At the AM05 level, cubic F6NiZr (space group Fm-3m) (-1.5% biaxial strain in the (001) plane) shows a cell volume per atom of 15.6 Å³/atom.

At the PBEsol level, tetragonal AsCa2K2Sb (space group P4mm) shows a density ρ of 2.795 g/cm³, an average distance from each atom to its closest neighbor of 3.126 Å, a lattice parameter a of 5.161 Å, a cell length c of 7.917 Å and an average Sb-site bond length (4 nearest neighbors) of 3.103 Å.

At the SCAN+rVV10 level, ScPSe3 (space group P21/m) (remark: doubtful: it includes the strain energy of another functional's geometry) shows a formation energy per atom of -0.86 eV per atom.

At the PBEsol level, tetragonal Co4NiPdY6 (space group I4/mmm) (-1.2% uniaxial strain along [100]) shows a density of states within about 0.4 eV of the Fermi energy of 0.619 states/eV per atom, a DOS spin polarization near EF of -5.17 %, a highest spin moment of any atom of 0.671 μ_B, a strain energy Es of 0.959 meV/atom and a uniaxial tensile stress (negative in compression) of -1.134 GPa.